crystal  symmetry  system  functional  remark  result
α-quartz SiO2  P3221  P on Si's site next to interstitial O, net spin 0 μB at charge +1 and 1 μB at charge 0, in a metastable form at charge 0  DD-r²SCAN  a lower electronic state was found; such values missed their lab check  lattice relaxation energy in charge state +1, starting from the relaxed structure of charge state 0 4.54 eV; lattice relaxation energy in charge state 0, starting from the relaxed structure of charge state +1 5.75 eV
hexagonal GaN  -  missing N atom complexed with substitutional Al on the Ga site (V_N–Al_Ga), total magnetic moment 0 μB for q = +3 and 1 μB for q = +2  DD-r²SCAN + one-dimensional multiphonon theory with HSE06 coupling  one charge is never the lowest (negative U); the pair isn't bound at some charges; from an extrapolated curve; other routes probably dominate; such values missed their lab check badly, and real capture can be far faster  electron trapping cross-section at room temperature, direct multiphonon mechanism, trap charge +3 before capture 4.9e-22 cm²
m-ZrO2  -  substitutional Ag on the Zr site (Ag_Zr), charge -2, spin 1/2, about C1 symmetry, nucleus: Zr with 7 O at 1.97 to 2.28 Å, 3.84 Å from the atom with the most spin  r²SCAN on HSE06 geometries  not checked against measurements; the sign means little, as η is near 1  C_Q(⁹¹Zr) 30.2 MHz
Ta2C  P-3m1, No. 164  one F atom captured by the Ta monovacancy, F coordinated by 3 Ta, vacancy formation energy included, F referenced to gas-phase F2 and removed Ta to elemental Ta  DFT-r2SCAN  not checked against measurements  solution energy E_sol excluding zero-point energy 1.56 eV; solution energy E_sol including zero-point energy 1.59 eV
SiMe3(NHSiMe3) adsorbed on chlorinated rutile TiO2(110), with 2.6 terminal Cl and 2.6 bridging Cl per nm²  -  associative (non-dissociative) adsorption at 0.87 nm⁻²  ωB97M-V//r²SCAN+rVV10  not checked against measurements; depends on the slab's thickness  E_ad (negative values indicate attraction to the surface) -0.98 eV
gaseous Ge(OH)2  -  name: dihydroxogermanium  binary-encounter-Bethe (BEB) theory on Hartree-Fock orbitals with an ωB97M-V threshold  this method missed its lab check  maximum total ionisation cross section by electron impact 6.54 Å²
4H-SiC  P63mc, No. 186  F interstitial complexed with a C interstitial (F_i–C_i), 4H polytype, charge -2, Cs symmetry, local vibrational mode: the only one found about its light atoms, mainly a stretch of C-C  DFT-r2SCAN  further local modes may be missing  ν_harm 1309 cm-1; harmonic vibrational wavenumber after ¹²C → ¹³C isotopic substitution of the defect's C 1285 cm-1; harmonic wavenumber for ¹²C → ¹³C substitution at a site 1.44 Å from the C atom of the defect 1286 cm-1
Ta(CH3)3(NH3)Cl2* → Ta(CH3)3Cl2* + NH3* on TaN(10-11) (ε phase, N-term.)  -  -  harmonic transition-state theory on optB88-vdW//rev-vdW-DF2  the same calculation in rev-vdW-DF2 missed its lab check on barriers  log₁₀ of the forward rate constant k_f (s⁻¹) at 200 °C 9.7; log₁₀ of the forward rate constant k_f (s⁻¹) at 300 °C 10.7; log₁₀ of the forward rate constant k_f (s⁻¹) at 400 °C 11.3; log10 of the backward rate constant in site⁻¹ s⁻¹ at 300 °C and unit coverages -0.2
substitutional Si on an Hf site near the amorphous HfO2/amorphous In3GaZn2O8 interface  -  distance to interface 1 = 0.2 Å, in a-In3GaZn2O8, O coordination number 6  DFT-HSE06  one site in one model; this method missed its lab check  isotropic hyperfine coupling constant A_iso of the 17O nucleus with the most spin density, charge state +1 -57.1 MHz
hydrogenated amorphous silicon carbonitride (a-SiCN:H, 21 at.% H, Si46N32C26H28 cell)  -  reaction Si-N + HCl → Si-Cl + H-N of one molecule with one Si-N bond, one site chosen for a low-lying product: 1.79 Å bond, attacked Si with 1 H and 3 N neighbors, leaving N with 3 Si neighbors, angles to the bond 89° and 120°  r²SCAN+rVV10  this method missed its lab check on reaction energies; the glass is a bond-switching model; this glass's gap and easiest reactions may be those of defects  reaction free energy ΔG (T = 25 °C, p = 1 bar for each gas) -0.89 eV; reaction free energy ΔG (T = 400 °C, p = 1 bar for each gas) -0.30 eV; reaction free energy ΔG (T = 900 °C, p = 1 bar for each gas) 0.46 eV
HBr adsorbed on amorphous Si3N4 with 4.3 F and 4.3 NH per nm²  -  coverage 0.86 per nm², reacted: split into Br (unbound) and H (on N), 1 Br-H bond opened  r²SCAN+rVV10  not checked against measurements; one small patch, and a learned potential made the glass; the surface is metastable, as it has a lower form; other products may be lower  ΔE_ads, reactive, from the gas phase (exothermic < 0) -0.61 eV
tetragonal GeO2  -  substitutional Hg on the Ge site (Hg_Ge), charge -1, spin 1/2, about D2h symmetry, nucleus: Ge with 6 O at 1.86 to 1.91 Å, 5.77 Å from the atom with the most spin, mean of 2 alike  PBEsol on HSE06 geometries  the isotropic part lacks core polarization  isotropic component of the germanium-73 hyperfine tensor 0.53 MHz; uniaxial part (A∥ − A_iso)/2 of the Ge-73 hyperfine tensor -0.04 MHz
gaseous Co(CO)2(NO)(PMe3)  -  name: dicarbonyl(nitrosyl)(trimethylphosphine)cobalt  ωB97X-D3(BJ)  -  distance from the cobalt centre to a ligand carbon atom 1.818 angstrom; Co–N distance 1.678 angstrom; Co–P distance 2.206 angstrom; C–Co–C angle 104 deg; smallest angle subtended at cobalt by its carbon and nitrogen neighbours 120 deg; θ_max(C–Co–N) 121 deg
a shorted capacitor of polar (Pca21) Hf0.5Zr0.5O2 (001) between W(110) electrodes  -  8 cation planes thick, ordered alloy, bcc W strained to fit the film, abrupt single-domain model, polarization counted from cubic fluorite, with V in place of all the outermost cations and 1/2 O added for each outermost cation at its top interface, polarized toward the top interface  r²SCAN+rVV10  the same calculation in HSE06 missed its lab check; sensitive to spin  electron injection barrier at the electrode from which the polarization points away 1.63 eV; Schottky barrier for electrons Φ_Bn (P toward the contact) 2.54 eV; hole barrier height for polarization directed away from the interface 3.00 eV; p-type Schottky barrier with polarisation pointing towards the interface 2.10 eV
amorphous Ga-Zn mixed oxide with a molar Ga-to-Zn ratio of 1:1  -  O atom (of a hydroxyl; neighbours Ga at 1.88 Å (which has 4 O), Zn at 1.94 Å (4 O); H at 0.981 Å; 0.98 Å from the defect) at interstitial H (charge +1; as a hydroxyl; nearest metals Zn at 2.3 Å, Zn at 2.3 Å, Ga at 2.4 Å, Zn at 2.5 Å and Ga at 3.0 Å), 1 eV broadening applied, energy calibrant: measured ZnO peak  r²SCAN with half a core hole  such values missed their lab check; a learned potential made the glass  O K-edge absorption onset at a cross section of 0.25 Mb 534.11 eV; centroid energy of the O K-edge absorption spectrum between 528 and 548 eV 540.45 eV; O K-edge NEXAFS peak position (1st of 2) 539.7 eV; energy position of oxygen K-edge XANES peak 2 of 2 546.4 eV
SiO2 on InGaZnO4 (both amorphous, model 2)  -  Zn atom (bonded to 4 O at 1.93 to 2.15 Å; 3.7 Å from the defect's centre; 1.1 Å into the amorphous InGaZnO4 from the interface) at an O vacancy with added H (charge +3; 2.4 Å into the amorphous InGaZnO4 from the interface) in a stack  PBEsol ΔSCF on HSE06 geometries  atoms' shifts narrowly missed their lab check; one small model of the interface; includes a wider rearrangement of the stack; an unsure alignment; atoms move off their sites; the passivant doesn't stay bonded at the defect  defect-induced shift in the Zn 2p binding energy of the same atom 0.08 eV; ΔE_B^initial(Zn 2p) vs. the same atom without the defect 0.01 eV; contribution of final-state screening to the zinc 2p XPS shift compared with the same atom without the defect 0.07 eV